First-principles data

Compound & Symmetry & Theory & Remark & Result & measured \\
\hline
triclinic BaMn$_{2}$(P$_{2}$O$_{7}$)$_{2}$ & P$\bar{1}$, No. 2 & r2SCAN+U and HSE06 & - & electronic permittivity 2.91; ionic permittivity 4.54; refractive index 1.70; birefringence 0.143; reflectance below the gap 0.068; electronic polarisability 26.2 Å³ per formula unit & - \\
weberite-type La$_{3}$TaO$_{7}$ & Cmcm, No. 63 & r²SCAN & has imaginary modes & electronic permittivity 4.48; refractive index 2.12; birefringence 0.024; reflectance below the gap 0.128; electronic polarisability 21.2 Å³ per formula unit; highest polar longitudinal frequency 682 cm-1 & - \\
KScF4 & C2/m & r²SCAN & - & electronic permittivity 2.04; ionic permittivity 5.18; refractive index 1.43; birefringence 0.011; reflectance below the gap 0.031; electronic polarisability 6.15 Å³ per formula unit & - \\
orthorhombic gadolinium orthoferrite & - & HSE06 & - & electronic permittivity 5.12; refractive index 2.26; birefringence 0.041; reflectance below the gap 0.150; electronic polarisability 7.97 Å³ per formula unit & - \\
BaMn(BO3)2 & R-3 & r2SCAN+U and HSE06 & - & electronic permittivity 3.95; ionic permittivity 6.93; refractive index 1.99; birefringence 0.283; reflectance below the gap 0.109; electronic polarisability 13.9 Å³ per formula unit & - \\
B-tantalum pentoxide & - & r²SCAN & - & electronic permittivity 5.14; ionic permittivity 27.0; refractive index 2.27; birefringence 0.193; reflectance below the gap 0.150; electronic polarisability 11.6 Å³ per formula unit & Ta2O5 (phase not stated): electronic permittivity 4.84 (refractive index squared), refractive index 2.27 (at 488 nm) \\
orthorhombic bismuth indate & Pnma, No. 62 & HSE06 & - & electronic permittivity 5.39; refractive index 2.32; birefringence 0.051; reflectance below the gap 0.158; electronic polarisability 9.74 Å³ per formula unit & - \\
orthorhombic Mg$_{3}$Mn$_{4}$O$_{7}$ & Immm, No. 71 & r2SCAN+U and HSE06 & - & electronic permittivity 3.92; ionic permittivity 11.8; refractive index 1.98; birefringence 0.010; reflectance below the gap 0.108; electronic polarisability 17.0 Å³ per formula unit & - \\